Q: What does r²SCAN + T-matrix and Boltzmann transport give for a copper-on-magnesium substitution in B1 MgO (q = -1, defect density 1×10²⁰ cm⁻³, without phonon-carrier scattering) (remark: this method missed its lab check on dopants that give free carriers; the defect's scattering is probably a little low)?
A: The phonon thermal conductivity at 300 K with defect-induced force-constant changes but no mass difference is 44.4 W m⁻¹ K⁻¹.

Q: What does HSE06 (partly with r²SCAN force constants) + T-matrix and Boltzmann transport give for an erbium-on-gallium substitution in ZnInGaO4 [No. 160] (ordered structural model, uncharged defect, orientation-averaged) (remark: the same calculation in r2SCAN missed its lab check; the real, disordered material conducts heat much less well)?
A: The lattice thermal conductivity κL (300 K, 1e17 defects/cm³) is 25.4 W m⁻¹ K⁻¹, the 300 K lattice thermal conductivity at a defect density of 1E18 cm-3 is 25.3 W m⁻¹ K⁻¹, the κL at 300 K with 1 × 10¹⁹ defects/cm³ is 24.6 W m⁻¹ K⁻¹, the 300 K lattice thermal conductivity at a defect density of 1E20 cm-3 is 20.7 W m⁻¹ K⁻¹ and the phonon heat conductivity for 1 × 10²¹ defects per cubic centimeter at 300 K is 12.6 W m⁻¹ K⁻¹.